Calculated properties

SrFeCoP2 in I-4m2 was studied in DFT (r2SCAN), where its nearest-neighbour bond length d(Co–P) equals 2.18 Å, its nearest-neighbour bond length d(Fe–P) equals 2.18 Å and its nearest-neighbour bond length d(Sr–P) equals 3.19 Å.